Calculated properties

Zn2STe (P-4m2), -1.5% biaxial strain in the (110) plane; GLLB-SC; calculated bandgap 1.7 eV; vs experimental value: unstrained ZnS0.5Te0.5 (alloy): band gap 2.36 eV
tungsten molybdenum nitride WMo2N3 (P-6m2), +1% biaxial strain parallel to (11-20); r2SCAN; lattice parameter a 2.865 Å; lattice constant c 17.32 Å; density ρ 11.37 g cm⁻³; average nearest-neighbor distance 2.177 Å; distance from molybdenum to the closest atom in its first coordination shell 2.173 Å; first-shell Mo bond distance (max.) 2.219 Å
Mg2YCP (P4mm); PBEsol; electronic density of states near the Fermi level (within about 0.2 eV) 0.111 states/eV per atom
Hf2ZrGeO8 (Pmm2); MACE-MPA-0 (machine-learned potential); mean atomic volume 11 Å³/atom
mercury bromide HgBr2 (P42/nmc), -2% biaxial strain parallel to (001); GW (G₀W₀@PBE); calculated bandgap 2.4 eV; vs experimental value: unstrained HgBr2 (Cmc21): band gap 3.5 eV (end member of Hg(Br,I)2 series)
BiSbS2I2 (Pmn21), +0.5% axial strain in the [100] direction; SevenNet-0+D3(BJ) (machine-learned potential); softest optical mode frequency at q = 0 (negative if unstable) 26.84 cm⁻¹
fluorite-type CoSi2, -1.5% biaxial strain parallel to (001); AM05; electronic density of states near the Fermi level (within about 0.2 eV) 0.336 states/eV per atom; mean carrier speed at the Fermi energy 7.551 10⁵ m/s; elastic strain energy 4.289 meV/atom; half-trace of the in-plane stress tensor (compression negative) -3.639 GPa
In3P2As (P3m1), +1.5% biaxial strain parallel to (0001); GFN1-xTB (tight binding) (remark: without LO-TO splitting); highest-frequency Γ mode without LO–TO splitting 333 cm⁻¹